rev-vdW-DF2 gives CH<sub>3</sub>CH<sub>2</sub>I adsorbed on the Mo(110) surface precovered with 5.3 × 10^14 Br atoms/cm² (A = 1.12 nm²) a minimum adsorbate–surface I–Mo distance of 2.83 Å, a d_C–H of the adsorbed species of 1.10 Å, an adsorbate C–C bond length of 1.51 Å and a d_C–I of the adsorbed species of 2.29 Å.